{"compound": "In5NP4", "space_group": "#44", "method": "HSE06", "calculated band gap [eV]": 0.36}
{"compound": "VAu", "space_group": "P4/nmm", "system": "at 4 GPa", "method": "GGA-PBEsol", "calculated band gap [eV]": 0.00}
{"compound": "Zn3ScAlS6", "space_group": "#160", "method": "r2SCAN+D3(BJ)", "calculated band gap [eV]": 0.33}
{"compound": "In3Ga2AlAs6", "space_group": "#21", "method": "evGW0@r2SCAN", "calculated band gap [eV]": 0.97}
{"compound": "LaSeO3H", "space_group": "#11", "method": "r²SCAN", "calculated band gap [eV]": 3.26}
{"compound": "BaSrTe2", "space_group": "#123", "system": "at 1 GPa", "method": "HSE06", "calculated band gap [eV]": 2.33}
{"compound": "Tl3H2Cl", "space_group": "#71", "system": "at 1.5 GPa", "method": "HSE06", "calculated band gap [eV]": 0.00}
{"compound": "LaYMn2Co2P4", "space_group": "#21", "method": "HSE06", "calculated band gap [eV]": 0.00}